Simulation summary

formula; symmetry; case; method; result
tetragonal AlSr2BaO4F; I4/mcm; -; r2SCAN meta-GGA; bulk modulus 100 GPa
Sr10V6O25; P-6; -; r2SCAN meta-GGA; net magnetic moment 0.00 μB/atom
tetragonal Al3GeP2; I-4m2; (100) slab; r2SCAN meta-GGA; surface energy 0.93 J/m2
CaTiTeO6; P312; -; TASK; calculated excess of the least direct gap over the band gap in TASK 0.30 eV